DFT results

At the DFT-HSE06 level, C_O accompanied by added F near the interface of an a-SiO2 layer on a-InGaZnO4 (model #2) (depth in a-InGaZnO4 = 1.9 Å, relative to interface 1) (remark: one site in one model; its depth differs with its charge) shows a net spin moment (charge state +2) of 1 μB and a largest Hirshfeld spin of one atom, on C (charge state +2) of 0.34 μB.
According to rev-vdW-DF2 on r²SCAN+rVV10 geometries, an isolated O2 molecule on a perfect, unsupported InSe monolayer (at the equilibrium physisorption geometry) (remark: the molecule can also react with the sheet) has a net spin moment of 2 μB.
At the HSE06+D3(BJ) level, the N-decorated V_S near the interface between amorphous SiO2 and monolayer MoS2 (1.5 Å inside the MoS2 monolayer, measured from interface 1) (remark: one site in one model) shows a net spin moment (charge state +1) of 0.00 μB, a length of the N atom's shortest bond, to Mo (charge state +1) of 1.964 Å and an intrinsic atomic orbital (IAO) charge of the N atom (charge state +1) of -0.57 e.
At the HSE06+D3(BJ) level, the H-decorated V_S near the interface between amorphous HfO2 and monolayer WS2 (1.5 Å inside the WS2 monolayer, measured from interface 1) (remark: one site in one model; the passivant doesn't stay bonded at the defect; its depth differs with its charge) shows a net spin moment (charge state -1) of 0.00 μB, a length of the H atom's shortest bond, to O (charge state -1) of 0.973 Å and an intrinsic atomic orbital (IAO) charge of the H atom (charge state -1) of 0.36 e.
According to DFT-HSE06, V_Si near the HfO2/Si(001) interface (3.0 Å into the Si from interface 2, the lower (001) face of Si against HfO2, at a site bonded to 4 Si) (remark: one site in one model) has a net spin moment (charge state +2) of 0.00 μB and a shortest distance across the vacancy, Si-Si (charge state +2) of 2.58 Å.
According to DFT-HSE06, Si on Hf's site near the interface of monoclinic HfO2(001) on amorphous SiO2 (interface 1, 1.3 Å deep in monoclinic HfO2, 7 bonds to O) (remark: one site in one model) has a net spin moment (charge state +1) of 1 μB, a length of the Si atom's shortest bond, to O (charge state +1) of 1.681 Å, an intrinsic atomic orbital (IAO) charge of the Si atom (charge state +1) of 1.69 e and a largest Hirshfeld spin of one atom, on O (charge state +1) of 0.49 μB.
At the DFT-HSE06 level, interstitial H in the GeO2/Ge(001) interface region (0.3 Å deep in the amorphous GeO2 measured from interface #2, number of bonds: 1 to O for charge +1 e, 1 to Ge for charge -1 e) (remark: one site in one model) shows a net spin moment (charge state +1) of 0.00 μB, a length of the H atom's shortest bond, to O (charge state +1) of 0.967 Å and an intrinsic atomic orbital (IAO) charge of the H atom (charge state +1) of 0.41 e.
According to DFT-HSE06, N on O's site near the interface of amorphous Al2O3 on amorphous InGaZnO4 (1.4 Å into the amorphous Al2O3 from interface 2, at a site bonded to 3 Al) (remark: one site in one model) has a net spin moment (charge state +4) of 1 μB, a length of the N atom's shortest bond, to O (charge state +4) of 1.308 Å, an intrinsic atomic orbital (IAO) charge of the N atom (charge state +4) of 0.14 e and a largest Hirshfeld spin of one atom, on N (charge state +4) of 0.65 μB.
According to DFT-HSE06, a vacant Al site close to the coherent, pseudomorphic Al0.5Ga0.5N/GaN(0001) interface (1.0-Å depth in Al0.5Ga0.5N relative to interface 2, where Al0.5Ga0.5N meets the (000-1) N-face of GaN, 4 bonds to N) (remark: one site in one model) has a net spin moment (charge state -2) of 1 μB, a shortest distance across the vacancy, N-N (charge state -2) of 3.47 Å and a largest Hirshfeld spin of one atom, on N (charge state -2) of 0.74 μB.
At the DFT-HSE06 level, an H interstitial near the Al2SiO5/GaN(0001) interface (2.8 Å into amorphous Al2SiO5 from interface 2, N face (000-1) of GaN against Al2SiO5, bonded to 1 O at charge +1 and to 1 Al at charge -1) (remark: one site in one model; its depth differs with its charge) shows a net spin moment (charge state +1) of 0.00 μB, a length of the H atom's shortest bond, to O (charge state +1) of 0.959 Å and an intrinsic atomic orbital (IAO) charge of the H atom (charge state +1) of 0.41 e.
According to DFT-HSE06, O vacancy with added H near the amorphous La2O3/amorphous HfO2 interface (depth in a-HfO2 = 0.5 Å, relative to interface 1) (remark: one site in one model) has a net spin moment (charge state -1) of 0.00 μB, a length of the H atom's shortest bond, to Hf (charge state -1) of 2.011 Å and an intrinsic atomic orbital (IAO) charge of the H atom (charge state -1) of -0.24 e.
According to DFT-HSE06, C on Si's site with added F near the interface of nitrided SiO2 on the polar faces of 4H-SiC (0.7 Å into the 4H-SiC from interface 1, the Si face, (0001), of 4H-SiC against nitrided SiO2) (remark: one site in one model) has a net spin moment (charge state +2) of 1 μB and a largest Hirshfeld spin of one atom, on Si (charge state +2) of 0.41 μB.
At the DFT-HSE06 level, N on O's site with added H near the interface of amorphous HfO2 on amorphous In3GaZn2O8 (2.6 Å into the amorphous In3GaZn2O8 from interface 1) (remark: one site in one model; the passivant doesn't stay bonded at the defect) shows a net spin moment (charge state +4) of 0.00 μB.
According to DFT-HSE06, a Ga vacancy near the interface of HfO2 on GaAs(110) (7.1 Å into the GaAs from interface 2, the lower (110) face of GaAs against HfO2, at a site bonded to 4 As) (remark: one site in one model; the defect moves or rebonds away from this site) has a net spin moment (charge state +1) of 0.00 μB and a shortest distance across the vacancy, As-As (charge state +1) of 2.46 Å.
At the DFT-HSE06 level, V_Si near the interface of a pseudomorphic Ge film on Si(001) (Δz = 4.8 Å into Si from interface 1, site with coordination 4 (all Si)) (remark: one site in one model) shows a net spin moment (charge state -1) of 1 μB, a shortest distance across the vacancy, Si-Si (charge state -1) of 2.75 Å and a largest Hirshfeld spin of one atom, on Si (charge state -1) of 0.25 μB.
According to DFT-HSE06, a silicon vacancy near the interface of pseudomorphic silicon on Si0.75Ge0.25(001) (distance into Si0.75Ge0.25 from interface 1: 7.6 Å, first coordination shell of 1 Ge and 3 Si) (remark: one site in one model) has a net spin moment (charge state +1) of 1 μB, a shortest distance across the vacancy, Si-Ge (charge state +1) of 3.06 Å and a largest Hirshfeld spin of one atom, on Si (charge state +1) of 0.45 μB.